- Mo₃Al in Pm3̄n, #223, W solute, element-rich limits at μ_i = μ_i(pure element) or where a vacancy formation energy reaches zero, other compounds neglected: optB86b-vdW on r2SCAN geometries (remark: the same calculation in r2SCAN missed its lab check) activation energy for Mo-vacancy-mediated diffusion at equilibrium under Mo-rich conditions, referenced to the most stable site 6.57 eV, Q (V_Mo mechanism, equilibrium, Al-rich, from the most stable site) 6.26 eV
- molybdenum mononitride in Pnma, #62, Sc solute, element-rich limits at μ_i = μ_i(pure element) or where a vacancy formation energy reaches zero, other compounds neglected: PBEsol on r2SCAN geometries (remark: the same calculation in r2SCAN missed its lab check; the perfect host can distort, which makes this less sure; this route is in doubt) activation energy for Mo-vacancy-mediated diffusion at equilibrium under Mo-rich conditions, referenced to the most stable site 3.92 eV, Q (V_Mo mechanism, equilibrium, N-rich, from the most stable site) 2.85 eV
- Mo2C in Pbcn, dissolved In, rich limits set by the pure elements or spontaneous vacancies, ignoring other compounds: PBEsol on r2SCAN geometries (remark: the same calculation in r2SCAN missed its lab check) activation energy for Mo-vacancy-mediated diffusion at equilibrium under Mo-rich conditions, referenced to the most stable site 5.50 eV, Q (V_Mo mechanism, equilibrium, C-rich, from the most stable site) 5.20 eV
- molybdenum monocarbide in P6̄m2, #187, K solute, element-rich limits at μ_i = μ_i(pure element) or where a vacancy formation energy reaches zero, other compounds neglected: r²SCAN (remark: this method missed its lab check; this route is in doubt) activation energy for Mo-vacancy-mediated diffusion at equilibrium under Mo-rich conditions, referenced to the most stable site 7.45 eV, Q (V_Mo mechanism, equilibrium, C-rich, from the most stable site) 7.02 eV
- Mo3Si in Pm-3n, dissolved Os, rich limits set by the pure elements or spontaneous vacancies, ignoring other compounds: optB86b-vdW on r2SCAN geometries (remark: the same calculation in r2SCAN missed its lab check; this route is in doubt) activation energy for Mo-vacancy-mediated diffusion at equilibrium under Mo-rich conditions, referenced to the most stable site 4.94 eV, Q (V_Mo mechanism, equilibrium, Si-rich, from the most stable site) 4.15 eV
- molybdenum phosphide in P6̄m2, #187, Mn solute, element-rich limits at μ_i = μ_i(pure element) or where a vacancy formation energy reaches zero, other compounds neglected: optB86b-vdW on r2SCAN geometries (remark: the same calculation in r2SCAN missed its lab check) activation energy for Mo-vacancy-mediated diffusion at equilibrium under Mo-rich conditions, referenced to the most stable site 5.94 eV, Q (V_Mo mechanism, equilibrium, P-rich, from the most stable site) 4.57 eV